CsC2O2 (space group C2/m, monoclinic), +1.2% uniaxial strain along [010] by r2SCAN -> static relative permittivity 6
AgCo3NbTa (space group R3m, rhombohedral), on the lattice of TaNbCo3Cu by PBEsol -> lowest zone-center optical phonon frequency (negative if imaginary) -106.2 cm⁻¹
Au2Bi2O2SSe (space group P4mm) by r2SCAN -> theoretical minimum direct energy gap 0.728 eV
SnGaPd (space group F-43m, cubic) by PET-OMAD-S (machine-learned potential) -> lowest zone-center optical phonon frequency (negative if imaginary) 134.0 cm⁻¹
CuNi5 (space group P4/mmm, tetragonal) by EAM (force field) -> cell volume per atom 11 Å3/atom
NbCs3Se3Te (space group R3m, rhombohedral) by r2SCAN -> heat of formation -1.3 eV/atom
AlGaSSe2 (space group Cc, monoclinic), -4.5% biaxial strain in the (001) plane by PBE0-1/3 -> lowest zone-center optical phonon frequency (negative if imaginary) 66.86 cm⁻¹
In4TeSe2S (space group Cm, monoclinic), -4.5% biaxial strain in the (100) plane, other dimensions held by HSE06+D3(BJ) -> theoretical minimum direct energy gap 1.587 eV, elastic strain energy 39.05 meV per atom, average in-plane stress (tensile positive) -5.277 GPa
ordered In0.4Al0.6P (space group I-4m2, tetragonal) by r2SCAN -> heat of formation -0.6 eV/atom
AlRu2B2 (space group P4/mbm) by r2SCAN+SOC -> average DOS within approximately ±0.2 eV of the Fermi level 0.394 states/eV per atom
Ga4InN2As3 (space group R3m, rhombohedral), at 1.5 GPa by r2SCAN -> lowest zone-center optical phonon frequency (negative if imaginary) 35.24 cm⁻¹
Li2KRbSe2 (space group P4mm, tetragonal), +3% biaxial strain in the (110) plane, other dimensions held by LDA -> lowest zone-center optical phonon frequency (negative if imaginary) 72.36 cm⁻¹, average high-frequency dielectric constant 4.214, isotropically averaged refractive index n(λ → ∞) 2.053